Simulation summary

formula, space group, case, method, result
ordered Cs1.5Li0.5Mo0.5W0.5O4, "P3m1, #156", -, PET-OMat-S (machine-learned potential), lowest optical phonon at the zone centre (negative if imaginary) 20.13 cm⁻¹
ordered Y3CdAl0.5In1.5, "I4mm, #107", -, PET-MAD-S 1.6 (machine-learned potential), volume 25.8 Å³/atom
SnZnCu2S4, "P-42c, #112", -, DD-RSH-CAM, computed smallest direct gap 1.678 eV
ordered Hg0.2Cd0.8Se0.4Te0.6, "R3m, #160", in the HgZn4Se2Te3 lattice, HSE06, computed smallest direct gap 1.017 eV